First-principles data

HSE06 on r2SCAN geometries predicts that an O atom (bonded to 1 In and 2 Ga; to 1 In, 1 Ga and 1 Zn without the defect; 2.60 Å from the defect) at an O vacancy (charge +2; the missing O was bonded to 1 In, 1 Ga and 1 Zn; nearest metals Ga at 2.1 Å, In at 2.5 Å, Zn at 2.5 Å, In at 3.3 Å and Ga at 3.4 Å) in amorphous InGaZnO4 of low density (4.75 g/cm³) (remark: such values missed their lab check; a learned potential made the glass) has a ¹⁷O quadrupolar coupling constant C_Q of 5.12 MHz.